{"formula": "Sn2STeSe2", "sg": "Cm", "xc": "HSE06+D3(BJ)", "mean electron mass [m_e]": 0.41}